Calculated properties

| formula | space group | case | functional | remark | result |
|---|---|---|---|---|---|
| aluminium antimonide | F-43m | Ca-on-Al substitution | r2SCAN+rVV10 with HSE06 band edges | unreliable, as a larger cell changes the relaxation energy greatly; this method missed its lab check on levels | relaxation energy (electron capture at charge 0) 0.30 eV; mean phonon energy (electron capture at charge 0) 20 meV |
| wurtzite AlN | P63mc | S on N's site, charge 0, spin 1/2, about Cs symmetry, nucleus: Al with 3 N at 1.88 to 1.89 Å and 1 S at 2.31 Å, with the most spin | r2SCAN on HSE06 geometries | - | quadrupole coupling eQVzz/h of ²⁷Al 5.05 MHz; net spin on the atom (in its Voronoi cell) 0.273 electrons |
| the reaction Ru(EtCp)2* + H* → Ru(EtCp)* + EtCpH* on Ru(10-11) | - | EtCpH: 1-ethylcyclopentadiene | r2SCAN+rVV10//rev-vdW-DF2 | the same calculation in rev-vdW-DF2 missed its lab check; the path may rise further; only an estimate, as no saddle converged | activation barrier from the separately adsorbed reactants 1.65 eV |
| amorphous In-Zn-O with In:Zn = 1:1 | - | Zn atom (bonded to 4 O at 1.96 to 2.00 Å) (the lower in coupling of 2 such), quenched structure 6, no defects | r2SCAN with semicore states | such values missed their lab check; a learned potential made the glass | quadrupole coupling C_Q of ⁶⁷Zn 20.2 MHz |
| bare rutile SnO2(110) | - | ordered monolayer of the thiol C11H22S (R-SH → RS* + H*, R = undec-10-enyl, H* on a surface anion) | r2SCAN+rVV10 on rev-vdW-DF2 geometries | not checked against measurements; sensitive to the slab's thickness; a small difference, which magnifies errors | reaction energy per added molecule (on going from 2.33 to 3.11 per nm², negative if favourable) -2.4 eV; reaction energy per added molecule (on going from 3.11 to 4.66 per nm², negative if favourable) -0.9 eV |
| a Si dangling bond (backed by three N) with added H near the interface of Si3N4 on GaN(1-100) | - | 4.5 Å into the amorphous Si3N4 from interface 1 | hybrid DFT (HSE06) | one site in one model; the glass itself may hold the carrier; a lower structure may be missing; this method missed its lab check | transition level above valence band of GaN (+1/0) 0.93 eV |
| amorphous phase of GeSe | - | reaction Ge-Se + H2 → Ge-H + H-Se of one molecule with one Ge-Se bond, for cleavage of one representative 2.38 Å bond between the attacked Ge, bound to 2 Se and 2 Ge, and the leaving Se, bridging 2 Ge at 105° | PBE0-D3(BJ) on r2SCAN+rVV10 geometries | not checked against measurements; a learned potential made the glass | energy of the molecule beside the bond before it reacts (relative to the free gas and the empty glass) 0.53 eV |
| Pt on free-standing pristine 1L 1H-WSe2 under +2% biaxial strain (tensile) | - | adatom binding site, substrate supercell of 81 atoms | HSE06+rVV10 on r2SCAN+rVV10 geometries | - | highest filled level relative to the vacuum (on the atom's side) -5.57 eV; lowest empty level relative to the vacuum (on the atom's side) -3.79 eV |
| InGaZnO4 (amorphous) | - | Ga atom (neighbours O at 1.80, 1.81 and 1.94 Å; nearest metal Zn at 2.89 Å; 1.78 Å from the defect) with the most spin in its sphere at an O vacancy holding one H (charge 0; as H on metal; the missing O was bonded to 2 Ga and 1 Zn; nearest metals Ga at 1.7 Å, Ga at 1.8 Å, Zn at 2.0 Å, Zn at 3.8 Å and In at 3.8 Å) | HSE06 on r2SCAN geometries | not checked against measurements; a learned potential made the glass; it may ionize in a larger cell; this method's Ga and In couplings were 30 to 70% too small in two measured radicals; the isotropic part lacks core polarization; this form is never the stable one in HSE06 | isotropic ⁶⁹Ga hyperfine coupling 2182 MHz; principal ⁶⁹Ga hyperfine value (smallest in size) 2105 MHz; principal ⁶⁹Ga hyperfine value (middle in size) 2108 MHz; principal ⁶⁹Ga hyperfine value (largest in size) 2332 MHz |
| ordered Hf0.5Zr0.5O2 | Pc | Al-on-Hf substitution paired with an Y-on-Zr substitution, polar orthorhombic phase, Hf and Zr in alternate (001) planes, charge -2, atom: Al with 6 O at 1.86 to 2.11 Å, part of the defect | PBEsol ΔSCF on r2SCAN geometries | such values missed their lab check, which had only other elements | core-level Al 2p binding-energy shift (relative to Al on Hf's site at charge -1) -0.19 eV |
| amorphous In-Ga-Zn-O (In:Ga:Zn = 3:2:1) | - | O atom (bonded to 3 In and 1 Ga at 1.86 to 2.60 Å), quenched structure 8, no defects | r2SCAN with semicore states | such values missed their lab check; a learned potential made the glass | quadrupole coupling C_Q of ¹⁷O -3.77 MHz |
| cubic gallium monoarsenide | - | S-on-As substitution paired with an As vacancy defect, total magnetic moment 0 μB for q = 0 and 1 μB for q = -1 | HISS | the same atoms are lower as another defect; it has rearranged away from the named sites; one vibration describes it poorly; such values missed their lab check | Huang Rhys factor (charge 0, from the geometry of charge -1) 50; effective phonon energy (charge 0, along the 0/-1 configuration coordinate) 12 meV; Huang Rhys factor (charge -1, from the geometry of charge 0) 91; effective phonon energy (charge -1, along the 0/-1 configuration coordinate) 10 meV; emission width at 0 K (hole capture at charge -1) 0.07 eV |
| W(110) (clean surface) | - | C atom (bonded to 2 C and N, and to W of the surface; C-C 1.42 to 1.46 Å, C-N 1.44 Å, C-surface W 2.43 Å) of intact adsorbed benzotriazole, adsorbate coverage of 0.88 per nm² | r2SCAN on r2SCAN+rVV10 geometries | - | Bader charge of C (ground state) 0.16 e; Bader charge of C (with the core hole, counting its charge) -0.89 e; adsorbate's gain of Bader electrons with the core hole (which overstates the charge transfer) 0.88 |
| dissociation of adsorbed SiHCl3 into SiHCl2* and Cl* on Si-terminated CoSi2(111) bearing 0.7 ⁱPr-DAD per nm² | - | 1.49 nm² cell, iPr-dad: 1,4-diisopropyl-1,4-diazabutadiene | optB88-vdW//rev-vdW-DF2 | the same calculation in rev-vdW-DF2 missed its lab check on clean surfaces' barriers | activation barrier from the adsorbed reactant 0.76 eV; reverse activation barrier from the separately adsorbed products 1.62 eV; energy of the transition state relative to the gas-phase reactant 0.12 eV |
| Ca and Zr co-doped wurtzite AlN (8.33% and 8.33% of cation sites, respectively) | - | (0001) film biaxially strained by -1%, one Al40Ca4Zr4N48 SQS, P reversal in 48 f.u., lowest path found, path unconstrained | r2SCAN+rVV10 | not checked against measurements | switching barrier 74.6 meV per formula unit |
| reaction Ni(EtCp)2(g) + SiH3Cl(g) → NiSi(s) + 2 cyclo[C(CHCH3)CHCHCHCH](g) + 2 H2(g) + HCl(g) | - | - | r2SCAN+rVV10//rev-vdW-DF2 | this method missed its lab check, putting depositions too far uphill | electronic reaction energy 1.70 eV; reaction free energy with each gas at 1 bar (200 °C) -0.52 eV; reaction free energy with each gas at 1 bar (300 °C) -0.91 eV; reaction free energy with each gas at 1 bar (400 °C) -1.30 eV |
| Hf(NMe2)4 adsorbed on bare zinc-blende ZnS(110) | - | adsorbed without dissociation, 0.82/nm² | r2SCAN+rVV10 | - | net Bader charge on the adsorbate 0.17 e; vacuum level shift on adsorption -1.18 eV |
| zirconium | P6_3/mmc | vacancy-mediated migration of Mn, replacing zirconium, with a zirconium-site vacancy as its partner | optB86b-vdW on r2SCAN geometries | the same calculation in r2SCAN missed its lab check on differences between solutes | activation energy of diffusion with equilibrium vacancies 3.05 eV; activation energy of diffusion at a fixed vacancy concentration 0.88 eV |
| Al2O3 on SiO2 (both amorphous) | - | O atom (bonded to 3 Al at 1.75 to 2.00 Å; 2.4 Å from the defect's centre; 3.0 Å into the amorphous Al2O3 from the interface) at an O vacancy with added 2 H (charge +4; 1.4 Å into the amorphous Al2O3 from the interface) in a stack | HSE06 ΔSCF | atoms' shifts narrowly missed their lab check; one small model of the interface; includes a wider rearrangement of the stack; an unsure alignment; the passivant doesn't stay bonded at the defect | core-level O 1s binding-energy shift (relative to the mean line inside the amorphous Al2O3 without the defect) 1.78 eV |
| Si(OEt)4 adsorbed on bare Cu2O(111) | - | adsorbed without dissociation, 0.81/nm² | r2SCAN+rVV10 | - | net Bader charge on the adsorbate 0.14 e; vacuum level shift on adsorption -0.72 eV |
| Ti5Si3 thermal ALD with alternating Ti(C6H6)2 and SiH2Cl2 pulses, Ti(C6H6)2 first, on Ti5Si3(0001) with mixed Si–Ti termination | - | doses: 10 Pa for 2 s then 100 Pa for 10 s, with 5 s purges | a mean-field microkinetic model on r2SCAN+rVV10//rev-vdW-DF2 (worse than guessing on published processes) | this model missed its lab check; growth from the precursor alone may be false; the model has no sink for the precursor's carbon, so any that stays limits growth; some by-products' volatility is assumed; no growth of Ti5Si3, with solid TiCl3 favoured; that may be false, as this functional puts deposition too far uphill; the lack of growth may be false, as a ligand can't leave in the model | net Si growth per cycle (100 °C) 0.00 atoms/nm²; net Ti growth per cycle (100 °C) 0.00 atoms/nm²; net Si growth per cycle (200 °C) 0.051 atoms/nm²; net Ti growth per cycle (200 °C) 0.051 atoms/nm² |
| gas-phase oxidative addition of CH3CH2I at Ir(C2H4)(acac) to form Ir(C2H4)(C2H5)(acac)I | - | acac: acetylacetonate | PW6B95-D3(BJ)//ωB97X-D3(BJ) | the same calculation in ωB97M-V missed its lab check on activation energies; backside and radical paths weren't searched | activation enthalpy at 298 K (from separated reactants, singlet path) -51.3 kJ/mol |
| the aqueous cleavage of the Si-N bond of Si(NH2)(OH)2-NHSiH3 (a cluster model of silicon nitride) by F⁻ with NH4⁺ | - | 3 further explicit waters, etchant at 1 mol/L, its parts already together, associative path | ωB97M-V/SMD//B3LYP-D4 | this method missed its lab check | Gibbs energy of the product complex relative to the separated reactants (25 °C) -42.9 kJ/mol |
| gas-phase abstraction reaction of Zn(C2H5)2 with NH2 to give Zn(C2H4)(C2H5) and NH3 | - | - | transition-state theory with Eckart tunneling on r2SCAN-D4//ωB97X-D3(BJ) | overstated, as the saddle lies below the reactants | log10 of the rate constant in cm³ molecule⁻¹ s⁻¹ (100 °C, high-pressure limit) -9.2; log10 of the rate constant in cm³ molecule⁻¹ s⁻¹ (200 °C, high-pressure limit) -9.4; log10 of the rate constant in cm³ molecule⁻¹ s⁻¹ (300 °C, high-pressure limit) -9.8; log10 of the rate constant in cm³ molecule⁻¹ s⁻¹ (400 °C, high-pressure limit) -10.2 |